First-principles data

1. orthorhombic C8H6ClNO2 (P212121, no. 19): r²SCAN+rVV10 shifted to the HSE06 gap photon energy hν at the 1 per micron onset of direct absorption 4.25 eV, calculated absorption edge offset above Eg 0.01 eV, photon energy hν at the 10 per micron onset of direct absorption 4.25 eV, direct-transition absorption coefficient α(589 nm) 0.00 per μm, limiting efficiency of a 0.5-micrometre-thick solar cell based on the direct absorption spectrum 0.0 %
2. Cs3Rb4KF8 (R-3m): r²SCAN shifted to the HSE06 gap photon energy hν at the 1 per micron onset of direct absorption 7.62 eV, calculated absorption edge offset above Eg 0.25 eV, photon energy hν at the 10 per micron onset of direct absorption 8.53 eV, direct-transition absorption coefficient α(589 nm) 0.00 per μm, limiting efficiency of a 0.5-micrometre-thick solar cell based on the direct absorption spectrum 0.0 %
3. tetragonal strontium zinc fluoride (SrZnF4) (I41/a, no. 88): r²SCAN shifted to the HSE06 gap photon energy hν at the 1 per micron onset of direct absorption 7.68 eV, calculated absorption edge offset above Eg 0.07 eV, photon energy hν at the 10 per micron onset of direct absorption 8.53 eV, direct-transition absorption coefficient α(589 nm) 0.00 per μm, limiting efficiency of a 0.5-micrometre-thick solar cell based on the direct absorption spectrum 0.0 %
4. monoclinic lithium nickel molybdenum oxide (Li4NiMoO6) (C2, no. 5): r²SCAN+U shifted to the HSE06 gap photon energy hν at the 1 per micron onset of direct absorption 3.15 eV, calculated absorption edge offset above Eg 0.17 eV, photon energy hν at the 10 per micron onset of direct absorption 3.36 eV, direct-transition absorption coefficient α(589 nm) 0.00 per μm, limiting efficiency of a 0.5-micrometre-thick solar cell based on the direct absorption spectrum 3.1 %
5. SrSO3 (P21/m): r²SCAN shifted to the HSE06 gap photon energy hν at the 1 per micron onset of direct absorption 6.03 eV, calculated absorption edge offset above Eg 0.06 eV, photon energy hν at the 10 per micron onset of direct absorption 6.50 eV, direct-transition absorption coefficient α(589 nm) 0.00 per μm, limiting efficiency of a 0.5-micrometre-thick solar cell based on the direct absorption spectrum 0.0 %
6. FrNaBr2 (P4/nmm): r²SCAN+rVV10 shifted to the HSE06 gap photon energy hν at the 1 per micron onset of direct absorption 5.18 eV, calculated absorption edge offset above Eg 0.08 eV, photon energy hν at the 10 per micron onset of direct absorption 6.17 eV, direct-transition absorption coefficient α(589 nm) 0.00 per μm, limiting efficiency of a 0.5-micrometre-thick solar cell based on the direct absorption spectrum 0.0 %
7. triclinic C14H10CuN2O11Sr (P-1, no. 2): r²SCAN+rVV10 shifted to the HSE06 gap photon energy hν at the 1 per micron onset of direct absorption 3.53 eV, calculated absorption edge offset above Eg 0.16 eV, photon energy hν at the 10 per micron onset of direct absorption 4.38 eV, direct-transition absorption coefficient α(589 nm) 0.00 per μm, limiting efficiency of a 0.5-micrometre-thick solar cell based on the direct absorption spectrum 0.4 %
8. tetragonal GePoO4 (I41/amd, no. 141): r²SCAN shifted to the HSE06 gap photon energy hν at the 1 per micron onset of direct absorption 4.74 eV, calculated absorption edge offset above Eg 0.34 eV, photon energy hν at the 10 per micron onset of direct absorption 4.78 eV, direct-transition absorption coefficient α(589 nm) 0.00 per μm, limiting efficiency of a 0.5-micrometre-thick solar cell based on the direct absorption spectrum 0.0 %